* freestanding Hf0.5Zr0.5O2 membrane with (001) faces and 6 cation layers, derived from the polar oIII polymorph (Pca2_1), polar axis c, Hf and Zr in alternate planes, 1×2 cell, with 2 × (OH⁻ added on the positive face and H⁺ added on the negative face), doped with 1 Ca for Hf and 1 O vacancy per 53 Å² cell, dopants in the outermost cation layer at the polarization's positive face: r²SCAN on r²SCAN+rVV10 geometries (remark: not checked against measurements; includes a lasting rearrangement of the host; sensitive to the arrangement of H) dopant-induced shift in the vacuum-level step ΔE_vac (P+ surface minus P− surface) 0.84 eV
* freestanding ZrO2 membrane with (001) faces and 6 cation layers, derived from the polar oIII polymorph (Pca2_1), polar axis c, 1×2 cell, with 2 × (OH⁻ added on the positive face and H⁺ added on the negative face), doped with 2 Ga for Zr and 1 O vacancy per 53 Å² cell, dopants in the outermost cation layer at the polarization's positive face: r²SCAN on r²SCAN+rVV10 geometries (remark: not checked against measurements; includes a lasting rearrangement of the host; sensitive to the arrangement of H) dopant-induced shift in the vacuum-level step ΔE_vac (P+ surface minus P− surface) -0.29 eV
* freestanding Hf0.5Zr0.5O2 membrane with (100) faces and 6 cation layers, derived from the polar oIII polymorph (Pca2_1), polar axis c, Hf and Zr in alternate planes, 1×2 cell, bare, doped with 1 Be for Hf and 1 O vacancy per 51 Å² cell, dopants in the middle layers: PBEsol on r²SCAN+rVV10 geometries (remark: not checked against measurements; the doped film is only metastable; includes a rearrangement of a face; its sign can depend on which middle layer the dopants took) doping-induced shift in the vacuum-level offset (high-E_vac side minus low-E_vac side, as assigned before doping) 0.55 eV
* freestanding ZrO2 membrane with (001) faces and 6 cation layers, derived from the polar oIII polymorph (Pca2_1), polar axis c, 1×2 cell, with 2 × (OH⁻ added on the positive face and H⁺ added on the negative face), doped with 2 Lu for Zr and 1 O vacancy per 53 Å² cell, dopants in the outermost cation layer at the polarization's negative face: LDA on r²SCAN+rVV10 geometries (remark: not checked against measurements; sensitive to the arrangement of H) dopant-induced shift in the vacuum-level step ΔE_vac (P+ surface minus P− surface) -0.78 eV
* freestanding ZrO2 membrane with (111) faces and 6 cation layers, derived from the polar oIII polymorph (Pca2_1), polar axis c, with 1 × (OH⁻ added on the positive face and H⁺ added on the negative face), doped with 2 Y for Zr and 1 O vacancy per 46 Å² cell, dopants in the outermost cation layer at the polarization's positive face: r²SCAN on r²SCAN+rVV10 geometries (remark: not checked against measurements; includes a lasting rearrangement of the host; sensitive to the arrangement of H) dopant-induced shift in the vacuum-level step ΔE_vac (P+ surface minus P− surface) -0.81 eV
* free-standing HfO2 slab (parent phase: tetragonal P42/nmc, orientation: (101), cation layers: 6), indexed on a 3.6 × 3.6 × 5.2 Å cell, with 2 H2O taken up on each face, doped with 1 La for Hf and 1 interstitial H per 45 Å² cell, dopants in the second cation layer at the face with the lower vacuum level before doping: PBEsol on r²SCAN+rVV10 geometries (remark: not checked against measurements; the doped film is only metastable; sensitive to the arrangement of H) doping-induced shift in the vacuum-level offset (high-E_vac side minus low-E_vac side, as assigned before doping) 0.80 eV
* freestanding (-111)-oriented monoclinic ZrO2 (P21/c) thin film with a thickness of 6 cation layers, with 2 H2O taken up on each face, doped with 1 La for Zr and 1 interstitial H per 44 Å² cell, dopants in the second cation layer: LDA on r²SCAN+rVV10 geometries (remark: not checked against measurements; sensitive to the arrangement of H) change in the vacuum level difference across the slab relative to the undoped slab (surface closer to the dopants minus surface farther away) -0.24 eV
* free-standing Hf0.5Zr0.5O2 slab (parent phase: tetragonal P42/nmc, orientation: (101), cation layers: 6), indexed on a 3.6 × 3.6 × 5.2 Å cell, Hf and Zr in alternate planes, 1×2 cell, bare, doped with 2 La for Hf and 1 O vacancy per 90 Å² cell, dopants in the middle layers: PBEsol on r²SCAN+rVV10 geometries (remark: not checked against measurements; the doped film is only metastable; its sign can depend on which middle layer the dopants took) doping-induced shift in the vacuum-level offset (high-E_vac side minus low-E_vac side, as assigned before doping) 0.00 eV
* freestanding HfO2 membrane with (001) faces and 6 cation layers, derived from the polar oIII polymorph (Pca2_1), polar axis c, 1×2 cell, with 2 × (OH⁻ added on the positive face and H⁺ added on the negative face), doped with 2 N for O and 1 O vacancy per 52 Å² cell, dopants in the outermost cation layer at the polarization's negative face: r²SCAN on r²SCAN+rVV10 geometries (remark: not checked against measurements; sensitive to the arrangement of H) dopant-induced shift in the vacuum-level step ΔE_vac (P+ surface minus P− surface) -1.19 eV
* a free-standing (111) film of 6 cation layers cut from polar orthorhombic (Pca21) HfO2, polar axis c, 1×2 cell, with 2 × (OH⁻ added on the positive face and H⁺ added on the negative face), doped with 2 Al for Hf and 1 O vacancy per 90 Å² cell, dopants in the outermost cation layer at the polarization's positive face: PBEsol on r²SCAN+rVV10 geometries (remark: not checked against measurements; includes a lasting rearrangement of the host; sensitive to the arrangement of H) dopant-induced shift in the vacuum-level step ΔE_vac (P+ surface minus P− surface) 0.19 eV
* freestanding ZrO2 membrane with (001) faces and 6 cation layers, derived from the polar oIII polymorph (Pca2_1), polar axis c, 1×2 cell, with 2 × (OH⁻ added on the positive face and H⁺ added on the negative face), doped with 1 Al for Zr and 1 F for O per 53 Å² cell, dopants in the outermost cation layer at the polarization's positive face: PBEsol on r²SCAN+rVV10 geometries (remark: not checked against measurements; sensitive to the arrangement of H) dopant-induced shift in the vacuum-level step ΔE_vac (P+ surface minus P− surface) -0.08 eV
* freestanding Hf0.5Zr0.5O2 membrane with (001) faces and 6 cation layers, derived from the polar oIII polymorph (Pca2_1), polar axis c, Hf and Zr in alternate planes, 1×2 cell, with 2 × (OH⁻ added on the positive face and H⁺ added on the negative face), doped with 1 Ta for Hf and 1 N for O per 53 Å² cell, dopants in the outermost cation layer at the polarization's positive face: PBEsol on r²SCAN+rVV10 geometries (remark: not checked against measurements; includes a lasting rearrangement of the host; sensitive to the arrangement of H) dopant-induced shift in the vacuum-level step ΔE_vac (P+ surface minus P− surface) -0.43 eV
* a free-standing (001) film of 6 cation layers cut from polar orthorhombic (Pca21) ZrO2, polar axis c, 1×2 cell, with 2 × (OH⁻ added on the positive face and H⁺ added on the negative face), doped with 1 Hf for Zr per 53 Å² cell, dopants in the outermost cation layer at the polarization's negative face: r²SCAN on r²SCAN+rVV10 geometries (remark: not checked against measurements; sensitive to the arrangement of H) dopant-induced shift in the vacuum-level step ΔE_vac (P+ surface minus P− surface) -0.01 eV
* freestanding Hf0.5Zr0.5O2 membrane with (111) faces and 6 cation layers, derived from the polar oIII polymorph (Pca2_1), polar axis c, Hf and Zr in alternate planes, with 1 × (OH⁻ added on the positive face and H⁺ added on the negative face), doped with 1 Si for Hf per 45 Å² cell, dopants in the middle layers: LDA on r²SCAN+rVV10 geometries (remark: not checked against measurements; sensitive to the arrangement of H; its sign can depend on which middle layer the dopants took) dopant-induced shift in the vacuum-level step ΔE_vac (P+ surface minus P− surface) 0.31 eV
* freestanding Hf0.5Zr0.5O2 membrane with (001) faces and 6 cation layers, derived from the polar oIII polymorph (Pca2_1), polar axis c, Hf and Zr in alternate planes, 1×2 cell, with 2 × (OH⁻ added on the positive face and H⁺ added on the negative face), doped with 2 Lu for Hf and 1 O vacancy per 53 Å² cell, dopants in the outermost cation layer at the polarization's negative face: r²SCAN on r²SCAN+rVV10 geometries (remark: not checked against measurements; sensitive to the arrangement of H) dopant-induced shift in the vacuum-level step ΔE_vac (P+ surface minus P− surface) 0.06 eV
* freestanding ZrO2 membrane with (001) faces and 6 cation layers, derived from the polar oIII polymorph (Pca2_1), polar axis c, 1×2 cell, with 2 × (OH⁻ added on the positive face and H⁺ added on the negative face), doped with 2 Gd for Zr and 1 O vacancy per 53 Å² cell, dopants in the outermost cation layer at the polarization's positive face: PBEsol on r²SCAN+rVV10 geometries (remark: not checked against measurements; includes a lasting rearrangement of the host; sensitive to the arrangement of H) dopant-induced shift in the vacuum-level step ΔE_vac (P+ surface minus P− surface) 0.07 eV
* free-standing Hf0.5Zr0.5O2 slab (parent phase: tetragonal P42/nmc, orientation: (101), cation layers: 6), indexed on a 3.6 × 3.6 × 5.2 Å cell, Hf and Zr in alternate planes, 1×2 cell, bare, doped with 2 Y for Hf and 1 O vacancy per 90 Å² cell, dopants in the middle layers: r²SCAN+rVV10 (remark: not checked against measurements; its sign can depend on which middle layer the dopants took) doping-induced shift in the vacuum-level offset (high-E_vac side minus low-E_vac side, as assigned before doping) 0.06 eV
* freestanding ZrO2 membrane with (001) faces and 6 cation layers, derived from the polar oIII polymorph (Pca2_1), polar axis c, 1×2 cell, with 2 × (OH⁻ added on the positive face and H⁺ added on the negative face), doped with 2 Dy for Zr and 1 O vacancy per 53 Å² cell, dopants in the outermost cation layer at the polarization's negative face: r²SCAN on r²SCAN+rVV10 geometries (remark: not checked against measurements; sensitive to the arrangement of H) dopant-induced shift in the vacuum-level step ΔE_vac (P+ surface minus P− surface) -0.17 eV
* free-standing Hf0.5Zr0.5O2 slab (parent phase: tetragonal P42/nmc, orientation: (101), cation layers: 6), indexed on a 3.6 × 3.6 × 5.2 Å cell, Hf and Zr in alternate planes, with 2 H2O taken up on each face, doped with 2 Gd for Hf and 1 O vacancy per 45 Å² cell, dopants in the outermost cation layer at the face with the higher vacuum level before doping: LDA on r²SCAN+rVV10 geometries (remark: not checked against measurements; sensitive to the arrangement of H) doping-induced shift in the vacuum-level offset (high-E_vac side minus low-E_vac side, as assigned before doping) -1.55 eV